Relaxed structures from a DFT study of Ni on Ga's site at the Ga core of the 90° Shockley partial in GaP (F-43m)

They can include metastable forms and reference structures, such as a clean host or a free molecule. Learned potentials proposed many of the starting structures, and made any amorphous part.

The defect in the dipole's cell (Ga287NiP288, charge -2, net moment 1 μB), relaxed in r2SCAN:
576
Lattice="18.8726 -18.9398 0.0166 21.1277 18.9398 -0.0294 0 0 15.4207" pbc="T T T"
P 19.651 -16.175 0.026
Ga 21.857 -15.379 0.023
P 15.074 -13.01 0.02
P 21.755 -13.015 0.012
Ga 17.307 -12.22 0.018
P 10.558 -9.852 0.026
P 17.277 -9.853 0.013
Ga 19.509 -9.07 0.008
Ga 12.802 -9.042 0.005
P 19.545 -6.705 0.006
Ga 28.381 -5.968 0.01
Ga 8.267 -5.864 0.021
Ga 15.099 -5.887 0.005
Ga 21.774 -5.915 -0.001
P 28.442 -3.599 -0.001
P 34.831 -3.643 -0.005
P 8.182 -3.504 0.019
P 15.224 -3.527 0.003
Ga 3.659 -2.754 0.025
Ga 17.493 -2.745 0
P 17.826 -0.398 0.003
Ga 1.081 0.4 0.047
P 34.085 2.714 0.015
P 20.326 2.764 -0.004
P 13.739 2.967 -0.001
Ga 22.568 3.563 -0.012
Ga 36.31 3.564 0.002
P 22.68 5.924 -0.005
P 29.433 5.865 0.027
P 16.066 5.952 0.001
Ga 11.701 6.674 0.002
Ga 18.264 6.722 -0.006
Ga 24.921 6.704 -0.002
Ga 31.679 6.692 0.004
P 18.291 9.076 0
P 24.955 9.072 -0.001
Ga 13.872 9.806 0.02
Ga 20.499 9.866 -0.004
Ga 27.192 9.869 0.009
P 20.463 12.227 -0.003
P 27.167 12.239 -0.002
Ga 16.045 12.948 -0.006
Ga 22.677 13.019 -0.005
P 22.571 15.379 -0.007
Ga 18.123 16.151 -0.01
P 3.32 -0.399 0.088
Ga 7.604 0.399 0.057
Ga 29.424 3.471 0.069
P 13.849 12.156 0.055
Ga 30.665 -2.893 0.197
Ga 13.386 0.656 0.243
P 31.267 -0.599 0.717
Ga 11.173 0.65 1.316
P 33.317 -0.595 1.663
P 11.775 -3.414 1.794
P 27.689 -0.463 1.832
Ga 23.404 0.406 1.846
P 10.703 2.923 1.808
P 18.43 -13.012 1.943
P 25.05 -12.984 1.912
Ga 13.913 -12.25 1.947
Ga 20.65 -12.227 1.938
P 13.909 -9.862 1.939
P 20.614 -9.864 1.932
P 27.223 -9.868 1.909
Ga 29.449 -9.157 1.919
Ga 16.154 -9.064 1.941
Ga 22.83 -9.073 1.928
P 29.432 -6.818 1.924
P 16.194 -6.691 1.943
P 22.856 -6.713 1.924
P 9.452 -6.623 1.944
Ga 18.442 -5.909 1.934
Ga 25.075 -5.941 1.918
Ga 11.711 -5.799 1.879
P 25.164 -3.577 1.909
P 18.568 -3.545 1.936
Ga 33.747 -2.918 1.936
Ga 27.379 -2.826 1.916
Ga 14.123 -2.663 1.907
Ga 20.815 -2.746 1.918
P 21.14 -0.392 1.901
Ga 37.753 0.408 1.921
P 4.085 2.763 1.931
P 17.01 2.773 1.922
P 23.695 2.76 1.902
Ga 32.838 3.43 1.937
Ga 25.978 3.52 1.908
Ga 6.26 3.606 1.894
Ni 12.843 3.598 1.938
Ga 19.226 3.558 1.923
P 12.757 5.825 1.893
P 32.792 5.839 1.925
P 19.351 5.92 1.923
P 26.055 5.896 1.919
Ga 8.386 6.728 1.868
Ga 14.919 6.678 1.922
Ga 21.57 6.714 1.924
P 14.973 9.034 1.94
P 21.609 9.078 1.926
P 28.335 9.07 1.937
Ga 17.17 9.834 1.93
Ga 23.835 9.872 1.927
P 17.139 12.194 1.934
P 23.811 12.238 1.926
Ga 19.336 12.999 1.925
Ga 26.04 13.047 1.93
P 19.228 15.359 1.921
Ga 21.421 16.167 1.917
P 21.109 18.529 1.924
P 16.326 -16.17 1.952
Ga 18.545 -15.372 1.952
Ga 9.44 -9.019 1.956
Ga 31.627 -6.063 2.026
P 4.828 -3.529 1.958
Ga 7.061 -2.679 1.987
P 14.624 -0.35 1.986
Ga 4.466 0.408 1.996
Ga 16.821 0.413 1.952
P 30.487 2.653 2.049
Ga 28.311 6.677 1.958
P 31.585 -3.725 2.146
P 6.747 -0.326 2.11
Ga 29.846 0.356 2.325
P 11.327 -0.332 3.531
Ga 26.599 0.376 3.727
Ga 9.538 3.644 3.721
Ga 26.121 -9.121 3.839
P 26.114 -6.779 3.845
P 12.814 -6.626 3.838
Ga 28.337 -6.099 3.849
Ga 21.77 -5.918 3.849
P 28.324 -3.778 3.83
P 21.887 -3.556 3.842
Ga 24.112 -2.769 3.832
Ga 10.763 -2.618 3.773
P 24.388 -0.41 3.807
P 36.592 -0.414 3.786
Ga 34.29 0.377 3.765
P 34.048 2.734 3.848
P 13.697 2.781 3.838
P 20.34 2.764 3.842
P 7.318 2.89 3.832
Ga 36.296 3.549 3.839
Ga 22.582 3.556 3.834
P 16.031 5.898 3.848
P 22.693 5.924 3.844
P 9.481 5.987 3.789
Ga 11.709 6.687 3.788
Ga 18.235 6.69 3.849
Ga 24.935 6.711 3.846
P 11.672 9.04 3.838
P 24.976 9.088 3.849
Ga 22.664 13.01 3.85
P 22.55 15.37 3.845
Ga 18.111 16.168 3.84
P 19.653 -16.176 3.877
Ga 21.861 -15.381 3.874
P 15.066 -13.024 3.871
P 21.748 -13.023 3.865
Ga 17.302 -12.23 3.868
Ga 23.956 -12.236 3.852
P 10.559 -9.862 3.877
P 17.277 -9.864 3.863
P 23.909 -9.881 3.853
Ga 19.508 -9.077 3.859
Ga 12.793 -9.019 3.859
P 19.545 -6.713 3.856
Ga 15.08 -5.861 3.867
Ga 8.339 -5.764 3.878
P 34.823 -3.614 3.89
P 15.177 -3.492 3.874
P 8.362 -3.353 3.881
Ga 3.632 -2.764 3.874
Ga 17.469 -2.729 3.862
P 3.301 -0.405 3.873
P 17.824 -0.384 3.91
Ga 1.071 0.4 3.859
Ga 13.534 0.426 3.914
Ga 20.076 0.407 3.86
P 27.074 2.711 3.858
Ga 15.901 3.532 3.855
P 29.424 5.862 3.91
Ga 31.679 6.679 3.861
P 18.276 9.052 3.855
Ga 13.88 9.792 3.871
Ga 20.484 9.853 3.852
Ga 27.217 9.903 3.859
P 13.863 12.13 3.914
P 20.45 12.216 3.853
P 27.221 12.292 3.851
Ga 16.038 12.967 3.867
Ga 29.401 3.471 3.969
Ga 30.442 -2.929 4.07
Ga 7.746 0.583 4.107
P 29.863 -0.617 4.561
Ga 9.962 0.587 5.176
P 27.805 -0.619 5.484
Ga 27.334 -2.927 5.741
P 33.391 -0.449 5.737
Ga 37.714 0.397 5.735
P 10.527 2.832 5.679
Ga 8.384 6.722 5.723
P 16.299 -16.178 5.8
Ga 18.526 -15.384 5.801
P 18.419 -13.021 5.798
P 25.046 -12.986 5.792
Ga 13.945 -12.215 5.799
Ga 20.641 -12.236 5.792
P 20.604 -9.873 5.789
P 27.221 -9.871 5.767
P 13.925 -9.84 5.784
Ga 16.167 -9.058 5.789
Ga 22.82 -9.084 5.777
Ga 29.442 -9.142 5.778
Ga 9.441 -9.028 5.806
P 29.425 -6.801 5.795
P 16.206 -6.693 5.782
P 22.84 -6.727 5.778
P 9.45 -6.633 5.803
Ga 25.057 -5.969 5.772
Ga 31.627 -6.047 5.849
Ga 18.45 -5.911 5.783
Ga 11.707 -5.809 5.785
P 4.802 -3.554 5.792
P 18.579 -3.552 5.777
P 25.122 -3.614 5.766
P 11.761 -3.42 5.782
Ga 20.824 -2.752 5.774
Ga 33.706 -2.811 5.805
Ga 7.021 -2.694 5.788
Ga 14.086 -2.673 5.83
P 21.152 -0.4 5.779
Ga 4.3 0.397 5.828
Ga 16.679 0.409 5.836
Ga 23.381 0.414 5.756
P 4.078 2.766 5.786
P 17.022 2.759 5.779
P 23.68 2.767 5.769
Ga 19.244 3.545 5.773
Ga 25.947 3.545 5.764
Ga 32.916 3.535 5.814
Ga 6.264 3.605 5.777
Ga 12.741 3.559 5.776
P 12.75 5.92 5.753
P 19.351 5.911 5.774
P 26.045 5.914 5.78
P 32.84 5.908 5.787
Ga 14.955 6.686 5.778
Ga 21.572 6.704 5.771
Ga 28.299 6.698 5.817
P 14.974 9.039 5.801
P 21.608 9.069 5.776
P 28.33 9.081 5.794
Ga 17.174 9.836 5.782
Ga 23.834 9.859 5.776
P 17.142 12.192 5.789
P 23.802 12.224 5.774
Ga 19.335 13.01 5.778
Ga 26.028 13.028 5.773
P 19.224 15.374 5.773
Ga 21.42 16.177 5.771
P 21.111 18.541 5.751
P 31.584 -3.712 5.925
P 6.487 -0.381 5.861
P 30.674 2.708 5.9
P 14.391 -0.331 5.957
Ga 31.202 0.395 6.185
P 9.801 -0.37 7.382
Ga 10.405 -2.66 7.622
P 24.543 -0.41 7.618
Ga 26.856 0.376 7.561
Ga 9.498 3.627 7.617
P 19.643 -16.178 7.729
Ga 21.851 -15.383 7.724
P 15.071 -13.014 7.73
P 21.749 -13.02 7.72
Ga 17.303 -12.223 7.728
Ga 23.948 -12.2 7.706
P 10.559 -9.859 7.737
P 17.275 -9.855 7.722
P 23.916 -9.851 7.707
Ga 19.507 -9.072 7.718
Ga 26.133 -9.089 7.692
Ga 12.801 -9.047 7.716
P 12.841 -6.67 7.693
P 19.543 -6.707 7.715
P 26.141 -6.739 7.702
Ga 28.356 -5.994 7.715
Ga 8.265 -5.872 7.731
Ga 15.102 -5.9 7.716
Ga 21.772 -5.917 7.709
P 21.894 -3.551 7.704
P 28.394 -3.643 7.703
P 34.807 -3.616 7.724
P 8.177 -3.513 7.729
P 15.23 -3.544 7.711
Ga 3.655 -2.753 7.73
Ga 17.498 -2.753 7.711
Ga 24.125 -2.758 7.692
P 17.837 -0.406 7.71
P 36.714 -0.414 7.69
Ga 34.476 0.346 7.68
Ga 1.057 0.397 7.736
Ga 20.065 0.405 7.691
P 27.115 2.727 7.664
P 34.074 2.712 7.725
P 7.336 2.776 7.696
P 20.34 2.761 7.702
P 13.821 2.883 7.729
Ga 16.009 3.606 7.71
Ga 22.578 3.56 7.698
Ga 36.297 3.557 7.713
P 22.683 5.922 7.703
P 29.433 5.862 7.741
P 9.464 5.969 7.654
P 16.072 5.95 7.71
Ga 11.679 6.708 7.671
Ga 18.274 6.722 7.704
Ga 24.923 6.702 7.709
Ga 31.681 6.684 7.72
P 11.667 9.048 7.69
P 18.292 9.077 7.71
P 24.956 9.07 7.709
Ga 13.874 9.817 7.727
Ga 20.5 9.869 7.704
Ga 27.192 9.866 7.722
P 20.46 12.23 7.704
P 27.165 12.235 7.708
Ga 16.031 12.974 7.71
Ga 22.675 13.021 7.702
P 22.566 15.381 7.696
Ga 18.104 16.161 7.703
P 3.303 -0.399 7.785
Ga 7.598 0.393 7.764
Ga 29.424 3.468 7.786
P 13.842 12.165 7.769
Ga 30.589 -2.886 7.879
Ga 13.396 0.587 7.953
P 31.093 -0.639 8.287
Ga 11.17 0.59 9.012
P 11.775 -3.424 9.505
P 33.33 -0.506 9.529
P 10.554 2.835 9.532
P 25.043 -12.983 9.622
Ga 20.648 -12.229 9.647
P 20.612 -9.866 9.643
P 27.218 -9.861 9.618
Ga 22.828 -9.075 9.638
Ga 29.441 -9.137 9.628
P 29.431 -6.804 9.633
P 22.852 -6.716 9.636
Ga 18.443 -5.913 9.646
Ga 25.069 -5.944 9.629
Ga 11.712 -5.809 9.589
P 25.156 -3.582 9.624
P 18.572 -3.548 9.649
Ga 27.37 -2.832 9.627
Ga 14.129 -2.696 9.618
Ga 20.819 -2.748 9.631
P 27.667 -0.47 9.571
P 21.146 -0.395 9.613
Ga 23.411 0.402 9.559
Ga 37.762 0.403 9.627
P 4.072 2.762 9.637
P 17.05 2.761 9.636
P 23.701 2.757 9.615
Ga 25.983 3.516 9.62
Ga 6.244 3.609 9.601
Ga 19.259 3.557 9.634
Ga 12.718 3.673 9.612
P 32.795 5.829 9.641
P 19.36 5.919 9.632
P 26.057 5.894 9.63
P 12.761 6.001 9.625
Ga 8.373 6.739 9.578
Ga 14.977 6.717 9.637
Ga 21.578 6.716 9.632
P 21.612 9.08 9.634
P 28.335 9.066 9.65
Ga 17.181 9.852 9.638
Ga 23.837 9.874 9.635
P 17.142 12.207 9.639
P 23.81 12.24 9.633
Ga 19.339 13.008 9.633
Ga 26.039 13.048 9.638
P 19.229 15.365 9.625
Ga 21.422 16.17 9.622
P 21.117 18.531 9.626
P 16.323 -16.172 9.66
Ga 18.54 -15.374 9.659
P 18.429 -13.013 9.653
Ga 13.912 -12.255 9.661
P 13.909 -9.865 9.651
Ga 16.155 -9.068 9.654
Ga 9.441 -9.024 9.667
P 16.196 -6.696 9.656
P 9.451 -6.628 9.654
Ga 31.622 -6.021 9.734
P 4.825 -3.527 9.665
Ga 33.738 -2.813 9.661
Ga 7.059 -2.68 9.695
P 14.642 -0.387 9.696
Ga 4.454 0.407 9.697
Ga 16.837 0.398 9.662
Ga 32.851 3.413 9.661
Ga 28.314 6.672 9.672
P 14.981 9.062 9.652
P 31.581 -3.685 9.831
P 6.739 -0.326 9.816
P 30.496 2.635 9.757
Ga 29.848 0.331 9.994
P 11.32 -0.343 11.24
Ga 34.427 0.374 11.44
P 28.332 -3.77 11.543
Ga 24.114 -2.77 11.549
Ga 10.761 -2.632 11.485
P 24.382 -0.411 11.529
P 36.702 -0.408 11.549
Ga 26.589 0.378 11.451
P 13.747 2.764 11.508
P 7.283 2.888 11.549
Ga 22.59 3.557 11.547
Ga 9.48 3.659 11.478
P 9.468 5.999 11.499
P 19.652 -16.175 11.587
Ga 21.86 -15.381 11.587
P 15.076 -13.018 11.583
P 21.748 -13.022 11.575
Ga 17.308 -12.226 11.58
Ga 23.954 -12.233 11.566
P 10.559 -9.864 11.589
P 17.28 -9.861 11.577
P 23.91 -9.879 11.564
Ga 19.511 -9.075 11.571
Ga 26.12 -9.114 11.552
Ga 12.793 -9.021 11.57
P 26.117 -6.773 11.556
P 19.547 -6.713 11.569
P 12.813 -6.627 11.551
Ga 28.339 -6.09 11.561
Ga 15.081 -5.867 11.582
Ga 21.772 -5.918 11.562
Ga 8.338 -5.765 11.587
P 21.889 -3.557 11.558
P 34.839 -3.604 11.58
P 15.18 -3.499 11.591
P 8.36 -3.353 11.591
Ga 3.634 -2.762 11.583
Ga 17.471 -2.735 11.574
P 3.307 -0.404 11.582
P 17.829 -0.389 11.624
Ga 1.079 0.402 11.566
Ga 13.534 0.391 11.603
Ga 20.081 0.405 11.57
P 27.076 2.709 11.573
P 34.074 2.73 11.573
P 20.349 2.763 11.56
Ga 15.951 3.544 11.555
Ga 36.304 3.555 11.555
P 29.43 5.849 11.623
P 16.043 5.907 11.563
P 22.696 5.925 11.554
Ga 11.675 6.749 11.552
Ga 18.252 6.695 11.559
Ga 24.936 6.713 11.555
Ga 31.681 6.676 11.57
P 11.664 9.085 11.556
P 18.281 9.056 11.561
P 24.976 9.089 11.558
Ga 13.883 9.814 11.586
Ga 20.49 9.856 11.561
Ga 27.217 9.904 11.569
P 13.865 12.153 11.617
P 20.454 12.218 11.56
P 27.219 12.293 11.561
Ga 16.044 12.982 11.572
Ga 22.666 13.012 11.559
P 22.552 15.372 11.552
Ga 18.132 16.174 11.555
Ga 29.412 3.451 11.676
Ga 30.454 -2.918 11.769
Ga 7.74 0.582 11.815
P 29.893 -0.61 12.303
Ga 9.958 0.591 12.886
P 27.819 -0.606 13.2
P 33.468 -0.45 13.407
P 10.524 2.836 13.383
Ga 12.737 3.574 13.437
Ga 8.381 6.731 13.449
P 16.315 -16.174 13.517
Ga 18.536 -15.379 13.517
P 18.426 -13.016 13.511
P 25.045 -12.982 13.505
Ga 13.949 -12.211 13.508
Ga 20.647 -12.231 13.506
P 20.609 -9.869 13.501
P 27.223 -9.861 13.479
P 13.926 -9.837 13.496
Ga 16.168 -9.056 13.502
Ga 22.825 -9.079 13.491
Ga 29.443 -9.126 13.511
Ga 9.44 -9.025 13.514
P 29.433 -6.785 13.51
P 16.206 -6.691 13.497
P 22.847 -6.722 13.491
P 9.45 -6.629 13.513
Ga 25.066 -5.963 13.486
Ga 18.451 -5.91 13.495
Ga 11.707 -5.805 13.497
P 4.803 -3.552 13.503
P 18.578 -3.551 13.492
P 25.139 -3.608 13.482
P 11.761 -3.415 13.497
Ga 27.352 -2.912 13.453
Ga 20.822 -2.751 13.487
Ga 33.741 -2.816 13.496
Ga 7.022 -2.691 13.501
Ga 14.084 -2.657 13.54
P 21.145 -0.399 13.494
Ga 4.301 0.399 13.542
Ga 16.677 0.412 13.542
Ga 23.371 0.417 13.469
Ga 37.794 0.405 13.463
P 4.075 2.767 13.503
P 17.014 2.762 13.494
P 23.679 2.769 13.484
Ga 19.239 3.547 13.483
Ga 25.946 3.55 13.473
Ga 32.936 3.542 13.516
Ga 6.26 3.609 13.507
P 12.747 5.934 13.457
P 19.353 5.913 13.487
P 26.044 5.917 13.49
P 32.844 5.913 13.5
Ga 14.954 6.691 13.494
Ga 21.573 6.706 13.482
Ga 28.3 6.696 13.523
P 14.975 9.045 13.508
P 21.608 9.071 13.487
P 28.33 9.082 13.503
Ga 17.178 9.833 13.49
Ga 23.834 9.861 13.486
P 17.15 12.187 13.489
P 23.802 12.226 13.484
Ga 19.344 13.006 13.49
Ga 26.029 13.03 13.483
P 19.239 15.366 13.483
Ga 21.434 16.175 13.486
P 21.166 18.541 13.483
Ga 31.638 -6.036 13.561
P 31.609 -3.693 13.631
P 6.489 -0.378 13.575
P 30.697 2.697 13.62
P 14.385 -0.306 13.665
Ga 31.313 0.395 13.891
P 9.811 -0.347 15.101
Ga 10.408 -2.639 15.337
P 24.537 -0.406 15.328
Ga 26.844 0.385 15.261
Ga 34.539 0.366 15.307
Ga 23.955 -12.193 15.423
P 23.925 -9.841 15.419
Ga 26.145 -9.077 15.409
P 12.841 -6.664 15.404
P 26.161 -6.72 15.414
P 21.896 -3.549 15.415
Ga 24.126 -2.755 15.401
P 36.751 -0.419 15.396
Ga 20.054 0.409 15.403
P 27.113 2.733 15.373
P 7.358 2.78 15.412
Ga 9.536 3.621 15.363
Ga 15.946 3.608 15.409
P 9.472 5.968 15.36
P 11.672 9.027 15.403
